{"formula": "YTh4CoPd14", "sg": "No. 12", "xc": "DFT-r2SCAN", "theoretical energy band gap [eV]": 0.0}
{"formula": "Th2BC", "sg": "No. 63", "xc": "DFT-r2SCAN", "E_f [eV atom⁻¹]": -0.3}
{"formula": "KTl8SbTe6", "sg": "No. 87", "xc": "r2SCAN+rVV10", "volume [Å^3/atom]": 33}
{"formula": "Ba2CaRuSb3", "sg": "Cmcm", "xc": "DFT-r2SCAN", "magnetization M [μB per atom]": 0.0}